Calculated properties

Within MS2, ordered CaHf0.5Zr1.5Ir2 in C222 (remark: doubtful: it includes the strain energy of another functional's geometry) is found to have an energy of mixing from CaHf2Ir2 and CaZr2Ir2 in the I4/mmm structure of 1.097 meV/atom.